compound  symmetry  system  method  theoretical minimum direct band gap [eV]
MgZn6S6Se  R3m  at 1.5 GPa  hybrid DFT (HSE06)  2.834